Mg4Sc3Ag [P4/mmm] by SOGGA → density of electronic states g(E) within roughly 0.2 eV on either side of the Fermi level 0.936 states/eV per atom
Au4Ga3Sn3 [P3m1], neutral Sn-site vacancy (V_Sn) (site 3 of 3), 40-atom cell, from the pure elements by HSE (remark: doubtful: it includes the strain energy of another functional's geometry) → energy of formation 0.73 eV
w-BN [P63mc], Ga substitutional on B (Ga_B), 1 in 36 by GW (G0W0 from r2SCAN) → computed widest DOS gap near the Fermi level E_F 6.578 eV, computed highest occupied to lowest unoccupied eigenvalue gap 6.578 eV [experiment: undoped BN (hexagonal, P63/mmc): band gap 6.4 eV (approximate)]
LaY4 [R-3m] by GGA-PBEsol → second-order elastic constant C33 81.21 GPa, second-order elastic constant C44 22.15 GPa, Poisson's ratio (Voigt–Reuss–Hill average) 0.244, longitudinal wave speed c_L in a polycrystal 3.703 km/s, transverse wave speed c_T in a polycrystalline solid 2.154 km/s, elastic-constant Debye temperature T_D 225.3 K
TaIr [Pmma], Mo substitutional on Ta (Mo_Ta) (site 2 of 2), 1 in 12 by GGA-PBEsol → density of electronic states g(E) within roughly 0.4 eV on either side of the Fermi level 0.743 states/eV per atom
YMnC2 [P63/mmc] by GGA-PBEsol → lowest ω_opt(Γ) (< 0 if imaginary) 145.5 1/cm
ReSeTe, As substitutional on Se (As_Se) (site 1 of 2) in a sheet, 1 in 12 by SCAN+rVV10 (remark: doubtful: it includes the strain energy of another functional's geometry) → substitution energy 0.94 eV
In3GaSe3S [Pm] by SevenNet-l3i5+D3(BJ) (machine-learned potential) (remark: without LO-TO splitting) → highest-frequency Γ mode without LO–TO splitting 290 1/cm
Pt2NiCu5 [Pbam], neutral Cu on the Pt site (Cu_Pt), 32-atom cell, from the pure elements by r²SCAN → energy of formation 0.56 eV
Pt5GaP [P4/mmm], Ag substitutional on Ga (Ag_Ga), 1 in 4 by GGA-PBEsol → substitution energy 1.76 eV
Sr2SiF8 [C2/m], (001) facet, 4.4 Å film by sX-LDA → electron affinity χ 1.55 eV
Au3Ag2Bi3 [P63/mcm], Zn substitutional on Ag (Zn_Ag), 1 in 8 by r²SCAN → density of electronic states g(E) within roughly 0.4 eV on either side of the Fermi level 0.364 states/eV per atom
SnGe11 [P1] by GFN1-xTB (tight binding) → density of electronic states g(E) within roughly 0.4 eV on either side of the Fermi level 0.067 states/eV per atom
Ti3MoCo2Si2Ge [Pm] by HSE (remark: doubtful: it includes the strain energy of another functional's geometry) → E_mix (ref. Ti3MoCo2Si3 and Ti3MoCo2Ge3, both Amm2) -18.32 meV per atom
Au3Cu2In [Cmmm] by WC (remark: doubtful: it includes the strain energy of another functional's geometry) → formation energy per atom -0.07 eV/atom
BaAuCu [P-6m2], neutral Au-site vacancy (V_Au), 24-atom cell, from the pure elements by PET-OMat-S (machine-learned potential) → energy of formation 1.54 eV
MgO, Na substitutional on Mg (Na_Mg), 1 in 16 by HSE → substitution energy 5.76 eV
Fe12AlGa3 [Imm2] by PET-OMat-S (machine-learned potential) → B_0 118 GPa
Mg2In2La2PtLi [P1] by r2SCAN+rVV10 → density of electronic states g(E) within roughly 0.4 eV on either side of the Fermi level 0.558 states/eV per atom
Al2Se3 [Imm2], (110) facet, 7.3 Å film by BLYP → electron affinity χ 3.38 eV
Ti3InAl2 [P4/mmm] by GGA-PBEsol → density of electronic states g(E) within roughly 0.2 eV on either side of the Fermi level 0.867 states/eV per atom
MoRuGe [P-6m2] by MACE-MPA-0 (machine-learned potential) → lowest ω_opt(Γ) (< 0 if imaginary) 58.66 1/cm
InBi [P4/nmm] by TM → density of electronic states g(E) within roughly 0.4 eV on either side of the Fermi level 0.344 states/eV per atom
HgGeSb2 [I-42d], Al substitutional on Ge (Al_Ge), 1 in 10 by BLYP (remark: doubtful: it includes the strain energy of another functional's geometry) → substitution energy -0.76 eV